InSb (F-43m) with Si on 1.56% of the Sb sites (2.3×10²⁰ cm⁻³), periodic array of neutral dopants, at the undoped r2SCAN+rVV10 lattice, no spin-orbit coupling / LAK on r2SCAN geometries (remark: not checked against measurements) / rms hole–impurity matrix element times supercell volume at momentum transfer 0.42 Å⁻¹, 0.18 eV from the band edge: 33 eV Å³
F-43m GaP containing 3.9×10²⁰ cm⁻³ of Mg_Ga defects (1.56% of Ga sites), neutral dopants in a periodic supercell, undoped r2SCAN lattice parameters, without SOC / r2SCAN (remark: not checked against measurements) / rms hole–impurity matrix element times supercell volume at momentum transfer 0.50 Å⁻¹, 0.20 eV from the band edge: 33 eV Å³